DFT results

Q: What does rev-vdW-DF2 give for the band of the scissor of CH2 bonded to C and N (mixed with the antisymmetric deformation of CH3 bonded to C; the lower in wavenumber of 2 such; one mode per cell) at the reacting site before the step O-H* + O-Hf(NEtMe)3* → (O)2Hf(NEtMe)2* + HNEtMe (earlier: Hf(NEtMe)4 binds at O-H and loses NEtMe as HNEtMe) on a-SiO₂ with 4.1 surface OH sites per nm² (1.5 nm² cell) (remark: not checked against measurements; one small patch, and a learned potential made the glass)?
A: The infrared intensity I⊥ (per cell, field perpendicular to the surface plane) is 0.0 km/mol.

Q: What does r2SCAN+rVV10 give for the band of the antisymmetric Si-C stretch of CH3 bonded to Si (mixed with the rock of CH3 bonded to Si; 2 modes per cell) at the reacting site after the step O-H* + SiMe3(NMe2) → O-SiMe3* + HNMe2 on a-Al₂O₃ with 7.2 surface OH sites per nm² (1.1 nm² cell) (remark: not checked against measurements; one small patch, and a learned potential made the glass; the product may have lower forms)?
A: The infrared intensity I⊥ (per cell, field perpendicular to the surface plane) is 1.7 km/mol.

Task: estimate the r2SCAN+rVV10 result for the band of the bend of SiH bonded to two Si (mixed with the bend of H bonded to two Si; the lower in wavenumber of 2 such; one mode per cell) at the reacting site after the step Cl* + H* → HCl(g) (with both atoms from the first of two neighbouring top atoms that aren't dimerised (SiH-Cl and SiH-H); each site atom also has an outer H) on otherwise H-terminated Si(001)-2×1 (2.4 nm² cell) (remark: not checked against measurements; this method's intensities are noisy on Si and Ge, and weak ones by twofold or more; the product may have lower forms).
Answer: infrared intensity I⊥ (per cell, field perpendicular to the surface plane) 0.0 km/mol

Task: estimate the r2SCAN+rVV10 result for the band of the bend of NH bonded to two Si (the lower in wavenumber of 2 such; one mode per cell) on amorphous Si3N4 with 4.3 F and 4.3 NH per nm² (1.2 nm² cell) (remark: not checked against measurements; one small patch, and a learned potential made the glass).
Answer: infrared intensity I⊥ (per cell, field perpendicular to the surface plane) 0.8 km/mol

Task: estimate the DFT (PBEsol) result for the band of the N-H stretch of NH bonded to three Al (one mode per cell) at the reacting site after the step N2H4(g) → N2H3* + H* (at two bonded surface atoms (bare Al and bare N)) on clean AlN(10-10) (1.2 nm² cell) (remark: not checked against measurements; the product may have lower forms; rough, from few k-points).
Answer: IR intensity per cell summed over both in-plane directions 5.4 km/mol

Q: What does DFT (PBEsol) give for the band of the antisymmetric Ru-N stretch of NH2 bonded to two Ru (one mode per cell) at the reacting site after the step NH3 → NH2* + H* (NH3 dissociates at a bond to H) on bare Ru(0001) (1.0 nm² cell) (remark: not checked against measurements; the product may have lower forms)?
A: The infrared intensity I⊥ (per cell, field perpendicular to the surface plane) is 0.0 km/mol.

Task: estimate the DFT (PBEsol) result for the band of the Si-H stretch of SiH bonded to three C (4 modes per cell) at the reacting site after the step Si-H* + MoO2Cl2 → Si-MoO2Cl* + HCl on H-passivated 4H-SiC(0001) with one H per top-layer Si atom (1.0 nm² cell) (remark: not checked against measurements; the product may have lower forms).
Answer: infrared intensity I⊥ (per cell, field perpendicular to the surface plane) 17 km/mol

Q: What does rev-vdW-DF2 give for the band of the C-H stretch of CH3 bonded to N (the 3rd highest in wavenumber of 3 such; one mode per cell) at the reacting site after the step SiMe3(NMe2) → SiMe3* + NMe2* on (1̄11)-oriented monoclinic HfO₂ with a bare surface (1.3 nm² cell) (remark: not checked against measurements; the product may have lower forms)?
A: The infrared intensity I⊥ (per cell, field perpendicular to the surface plane) is 8.2 km/mol.